Calculated properties

Tricarbonyl(trimethylenemethane)ruthenium adsorbed on a full inhibitor layer of methanethiol (bound by MeSH → CH3S* + ½ H2; 6.3 per nm²) on clean Ru(0001) (1.57 nm² cell) was studied in r2SCAN+rVV10, where its shortest distance from the molecule's H to an inhibitor's S equals 2.71 Å, its h(Ru) of the precursor above the uppermost heavy atom of the unperturbed layer equals 3.4 Å and its Q_Bader(adsorbate) equals -0.02 e.